Crystal, Space group, System, Method, Calculated smallest direct gap [eV]
ZrGeO4, "Cmmm, No. 65", -, HSE06@PBE, 3.230
Sn2SiGeO8, "Immm, No. 71", ε_biax = -1.5% in the (001) plane, HSE06@PBE, 3.730